First-principles data

## Cu3Ti2Nb2O12 (C2/m)
r2SCAN+U results
EFG tensor eigenvalue Vzz for Ti: -1.25 ×10²¹ V/m²
EFG asymmetry (Ti): 0.89
size of the Ti NMR quadrupolar coupling CQ: 7.47 MHz
highest-frequency Ti NQR line: 1.46 MHz
EFG tensor eigenvalue Vzz for Nb: -2.80 ×10²¹ V/m²
EFG asymmetry (Nb): 0.90

## Rh3Pt5 (P4/mmm)
r²SCAN results
average Bader charge of Rh: 0.23 e
average Bader charge of Pt: -0.14 e

## CsGaSnS4 (P2_1/m, No. 11)
r2SCAN+rVV10 shifted to the HSE06 gap results
refractive index n (λ → ∞): 2.12
electronic part of the relative permittivity (εel): 4.48
589 nm refractive index: 2.20
zero-frequency electronic birefringence Δn(0): 0.192
refractive-index anisotropy at 589 nm: 0.216
Abbe no.: 17

## AcAlMoO6 (P312, No. 149)
r²SCAN results
closest Al–O contact distance: 1.90 Å
closest Mo–O contact distance: 1.91 Å
closest Ac–O contact distance: 2.54 Å

## Ca2NpF8 (I4/mmm, No. 139)
r²SCAN results
E_hull: 50 meV per atom
cohesive energy: 5.52 eV atom⁻¹
ρ: 4.74 g/cc
E_form (SOC): -4.103 eV atom⁻¹

## CoSeO3·H2O (P21/c)
r2SCAN+U+rVV10 results
magnetization M: 0.00 μB/atom

## AgMgCo2F8 (Amm2, No. 38)
r2SCAN+U results
average spin moment per Ag atom including induced moments: 1 Bohr magnetons
average spin moment per Co atom including induced moments: 3 Bohr magnetons

## K3ScCr2Se6 (C2/m, No. 12)
r2SCAN shifted to the HSE06 gap results
refractive index n (λ → ∞): 2.58
electronic part of the relative permittivity (εel): 6.67
589 nm refractive index: 3.14
zero-frequency electronic birefringence Δn(0): 0.279
refractive-index anisotropy at 589 nm: 0.708
direct absorption onset at α = 1 μm⁻¹: 2.17 eV

## C20H20S2 (P-1, No. 2)
r²SCAN results
r²SCAN bandgap excluding SOC: 2.82 eV

## V5O12 (C2, No. 5)
HSE results
calculated smallest valence-to-conduction band separation at the same k-point: 2.03 eV

## Pd2RhTe6 (C2/m, No. 12)
r2SCAN+rVV10 results
N(EF) with SOC: 0.39 per eV per atom

## EuSi7N10 (Pc)
r2SCAN+U results
average spin moment per Eu atom including induced moments: 7 Bohr magnetons

## Hf2NiGa3 (Cm, No. 8)
r²SCAN results
N(EF) with SOC: 0.41 per eV per atom

## Nd3Ni13B2 (P6/mmm)
r²SCAN results
net magnetic moment excluding 4f moments: 0.00 μB per formula unit

## Cr2Mn (Cmcm, No. 63)
r²SCAN results
highest spin moment in any atom-centred sphere: 3.63 Bohr magnetons

## Ba3Pt4Zn4 (I-43m, No. 217)
r²SCAN results
average Bader charge of Ba: 1.29 e
average Bader charge of Pt: -1.25 e
average Bader charge of Zn: 0.28 e